Compound, Space group, System, Method, Lowest optical phonon at the zone centre (negative if imaginary) [cm⁻¹]
TaSi, I41md, -, HSE, 97.99
SnAu4Mg, No. 216, -, HSE, -55.96
NaSbSe2, No. 166, "+1.5% biaxial strain in (11-20), no Poisson relaxation", PET-OMat-S (machine-learned potential), 47.34
ω-Nb, No. 191, "+3% uniaxial deformation along [1-100], cell otherwise fixed", EAM (force field), -170.1